Calculated properties

Task: estimate the r2SCAN result for Sr2LiGe3 (space group Fmmm).
Answer: ρ_calc 4.44 g/cm3, energy above the convex hull of competing phases -2 meV/atom, cohesion energy 3.45 eV atom⁻¹ and electronic DOS g(EF) 0.18 per eV per atom

In the lab, Ga2Te5 (I4/m) shows a density of 5.85 g/cm³ (tetragonal).
Task: estimate the r2SCAN+rVV10 result for Ga2Te5 (space group I4/m).
Answer: ρ_calc 5.86 g/cm3, energy above the convex hull of competing phases -15 meV/atom and cohesion energy 2.94 eV atom⁻¹

Q: What does r2SCAN give for Al2Pd2Sr (space group I4/mmm)?
A: The ρ_calc is 5.72 g/cm3, the energy above the convex hull of competing phases is 58 meV/atom, the cohesion energy is 4.16 eV atom⁻¹ and the electronic DOS g(EF) is 0.51 per eV per atom.

Task: estimate the r2SCAN+rVV10 result for K2PtBr4 (space group P4/mmm).
Answer: ρ_calc 4.33 g/cm3, energy above the convex hull of competing phases 31 meV/atom and cohesion energy 3.24 eV atom⁻¹